Simulation summary

- wurtzite zinc monoxide, N_{O}–Cu_{Zn} complex, charge +2, spin 1, about Cs symmetry, nucleus: O with 4 Zn at 1.92 to 2.02 Å, 3.93 Å from the atom with the most spin: r²SCAN on HSE06 geometries ¹⁷O nuclear quadrupole coupling e²Qq/h -0.52 MHz, spin-up minus spin-down electron count in the atom's Voronoi cell 0.001 electrons
- Sn-substituted 3C-SiC (F-43m, 1.56% of the C sublattice, dopant concentration 7.6×10²⁰ cm⁻³), periodic neutral impurities, r2SCAN lattice of the undoped host, spin-orbit coupling neglected: HSE06 on r²SCAN geometries (remark: not checked against measurements) number of mobile carriers per dopant in the bands of the host 0.00, calculated undoped host band gap 2.223 eV
- Cl_i in amorphous InGaZnO4 with a low mass density of 5.53 g/cm³, at a site where it rests at charge -1 as a chloride ion, with Cl bonded to Zn at 2.30 Å, Zn at 2.51 Å, In at 2.77 Å, Fermi level at the conduction band minimum, against ½Cl2: DFT (r2SCAN) (remark: a learned potential made the glass; not checked against measurements; one site in one model) formation energy in charge state -1 -0.62 eV
- SiHF3 adsorbed on Si/Ti-terminated Ti5Si3(0001): r²SCAN+rVV10//rev-vdW-DF2 (remark: the same calculation in rev-vdW-DF2 missed its lab check on binding energies; run without spin, with rev-vdW-DF2's change with spin added; the program warned about an electronic state) harmonic Gibbs free energy of adsorption at 10 Pa and 200 °C -0.83 eV, harmonic Gibbs free energy of adsorption at 10 Pa and 300 °C -0.56 eV, harmonic Gibbs free energy of adsorption at 10 Pa and 400 °C -0.31 eV
- SiFCH3* → SiCH3* + F* on Ni/Si-terminated NiSi(111): harmonic transition-state theory on r²SCAN+rVV10//rev-vdW-DF2 (remark: the same calculation in rev-vdW-DF2 missed its lab check on barriers) log10 of the forward rate constant in s⁻¹ at 200 °C 8.3, log10 of the forward rate constant in s⁻¹ at 300 °C 9.0, log10 of the forward rate constant in s⁻¹ at 400 °C 9.5, log10 k_b (s⁻¹ per site, unit coverages) at 300 °C -0.2
- clean Ir(111), C atom (bonded to O and Co, and to 3 Ir of the surface) of intact adsorbed CoCp(CO)2, surface concentration Γ = 0.98 nm⁻²: RPBE ΔSCF on r²SCAN+rVV10 geometries (remark: not checked against measurements; partly dissociated, with a bond stretched by over 18%; at best metastable, as a reacted form is lower) XPS chemical shift of C 1s from C bonded to O and Co in gas-phase cyclopentadienylcobalt dicarbonyl, with the work function of the surface before adsorption added -2.09 eV
- alpha-quartz silicon(IV) oxide [P3_221], N_{O}–B_{Si} complex, charge -1, spin 1/2, about C1 symmetry, nucleus: O with 1 B at 1.47 Å and 1 Si at 1.58 Å, 2.42 Å from the atom with the most spin: r²SCAN on HSE06 geometries ¹⁷O nuclear quadrupole coupling e²Qq/h -5.80 MHz, spin-up minus spin-down electron count in the atom's Voronoi cell 0.040 electrons
- InMe2(OiPr) adsorbed on hydroxylated α-Al2O3(0001), with 15.3 bridging OH per nm², non-dissociative adsorption, θ = 0.73 nm⁻²: r²SCAN+rVV10 adsorbate charge state from Bader charge analysis (net charge, electron gain negative) -0.01 e, ΔE_vac on adsorption 0.51 eV
- wurtzite-type Al0.67Sc0.33N with lanthanum substituted on 4.17% of the cation sites, fully relaxed, single Al30Sc16La2N48 SQS, single domain: DFT (PBEsol) (remark: the same calculation in r2SCAN+rVV10 missed its lab check) piezoelectric coefficient d33 28.6 pm/V, piezoelectric coefficient d31 -10.4 pm/V, piezoelectric coefficient d15 -3.9 pm/V, d33,f piezo coefficient of a clamped thin film (c-axis direction) 14.33 pm/V
- gas-phase dissociation tBuSH⁻ (in loosely held pieces) → tBu⁻ + SH, parent molecule: tert-butanethiol: ωB97M-V//ωB97X-D3(BJ) (remark: not checked against measurements; the ion is at best metastable) ΔE_diss(0 K) 2.68 eV
- reaction Ru(chd)(CO)3* + O* → Ru(CO)3* + cyclo[CH(O)CH2CH2CHCHCH]* on Ru(0001) precovered with 5.0 O per nm², 1.59 nm² cell, chd: 1,3-cyclohexadiene: rev-vdW-DF2 (remark: this method missed its lab check on clean surfaces' barriers; the layer rearranges into a higher form than its reference, and a lower one may exist; only an estimate, as no saddle converged; the clean surface's cell may differ in width; the clean surface's value is doubtful) change in apparent activation energy relative to the clean surface, both measured from the gas phase 1.45 eV
- clean Mo(110), reaction [C5H7O2]* + Ru(EtCp)2 → EtCp* + [C5H7O2]Ru(EtCp)* (Ru(EtCp)2 = bis(ethylcyclopentadienyl)ruthenium) at a full inhibitor layer of acetylacetone (enol) (bound by Hacac → C5H7O2* + ½ H2; 3.3 per nm²), less one molecule per cell,, slab cell with a surface area of 1.54 nm²: r²SCAN+rVV10 (remark: not checked against measurements; from a constrained structure, not a true saddle; the reference layer relaxed to a lower form) ΔE_TS (vs. separated reactants) 4.24 eV, barrier height measured from the adsorbed state 5.10 eV
- SiF3–CH3 + OH⁻(aq) (Si–C cleavage, low-k SiCOH cluster model), extra explicit waters: 2, etchant: 1 M, mechanism: associative: r²SCAN-D4/SMD//B3LYP-D4 (remark: this method missed its lab check; the change with temperature is unreliable) log10 k (Eyring, per bond, k in s⁻¹, 80 °C, 1 M etchant) -6.2
- PSG with a 1:8 P:Si atomic ratio (modeled as Si32P4O74), reaction Si-O + HCl → Si-Cl + H-O of one molecule with one Si-O bond, representative scissile bond of 1.62 Å, attacked Si center 4-fold coordinated by O, departing O 2-fold by Si with a bond angle of 141°: r²SCAN+rVV10 (remark: this method missed its lab check on reaction energies; the glass is a bond-switching model; other bonds change too) reaction energy ΔE referenced to the isolated molecule and the bare glass, negative if favorable 1.01 eV
- gaseous pyrazine: binary-encounter-Bethe (BEB) theory on Hartree-Fock orbitals with an ωB97M-V threshold peak value of the total electron ionisation cross-section Q_ion 10.9 Å²
- gaseous Hf(NMe2)3(OH), name: tris(dimethylamido)(hydroxo)hafnium: B2GP-PLYP-D3(BJ)//ωB97X-D3(BJ) (remark: not checked against measurements) vertical IP 7.79 eV, adiabatic ionization energy 7.04 eV